Calculated properties

rutile HfO2 (space group P42/mnm), (100) surface, 9.6 Å film by DFT-PBE → VBM depth below vacuum 7.60 eV
GaS, neutral gallium-on-sulfur antisite defect in a sheet, 36-atom cell by DFT-PBE → calculated largest spacing between adjacent energy levels near the Fermi level 0.884 eV, calculated E_LUMO − E_HOMO 0.000 eV
PbSnTe2 (110) surface (space group P4/mmm, tetragonal), 9.5 Å film by DFT-HSE06 → calculated E_g^dir 0.722 eV
HfZr2N3 (space group P-3m1, trigonal) by DFT-PBEsol → V/N 11.7 Å^3/atom
MgSnI6, sheet by LAK → calculated energy gap 1.56 eV
ScZnAlO4 (space group R3m), (11-20) surface, 6.4 Å film by DFT-r2SCAN → VBM depth below vacuum 6.36 eV
Al, (11-20) film, about 10 Å thick, with W for the outermost Al by DFT-PBE → E_vac − E_F 4.60 eV
BN (space group Cmc21, orthorhombic), silicon incorporated on the nitrogen sublattice, under +1% of biaxial strain in the (11-20) plane, 1 in 16 by WC → net spin magnetization integrated over the cell 1 μB, highest spin moment of any atom 0.106 μB